Calculated properties

| formula | symmetry | system | method | remark | formation energy E_f [eV] |
|---|---|---|---|---|---|
| Mg-Au-In compound Mg12AuIn3 | P4/mmm, No. 123 | point defect Ar_i^{×}, 32-site supercell, all Δμ = 0 relative to the elemental phases | r²SCAN | - | 5.02 |
| HfCoSn | P-62c | neutral Sn-on-Co antisite (10-fold site), 36-atom cell, from the pure elements | optB86b-vdW | doubtful: it includes the strain energy of another functional's geometry | 2.05 |
| ordered Sn0.5Ge0.5Te | C2, No. 5 | point defect V_Ge^{×} (site 2 of 3), 36-site supercell, all Δμ = 0 relative to the elemental phases | optB86b-vdW | doubtful: it includes the strain energy of another functional's geometry | 0.61 |
| In6GaAlN8 | P3m1 | neutral N vacancy (site 3 of 4), 32-atom cell, from the pure elements | PBEsol | - | 1.78 |
| Ir-Co-Ni-Al compound IrCoNi2Al4 | I4mm, No. 107 | point defect Al_Ir^{×}, 32-site supercell, all Δμ = 0 relative to the elemental phases | PBEsol | - | 2.13 |
| Ni-Au-Ag-In compound NiAuAgIn2 | P3m1, No. 156 | point defect Ag_i^{×}, 30-site supercell, all Δμ = 0 relative to the elemental phases | N12 | doubtful: it includes the strain energy of another functional's geometry | -0.44 |
| iron cobalt silicide Fe6CoSi | P4/mmm, No. 123 | point defect Fe_Co^{×}, 32-site supercell, all Δμ = 0 relative to the elemental phases | PBEsol | - | 0.01 |
| Ca2AlGeP | P21/m | neutral Al vacancy, 30-atom cell, from the pure elements | r²SCAN | - | 2.02 |